{"formula": "Cu₁₁Al(101̄0) slab", "sg": "P6̄2m, No. 189", "case": "thickness t = 11.4 Å", "xc": "DFT (PBEsol)", "E_vac − EF [eV]": 4.52}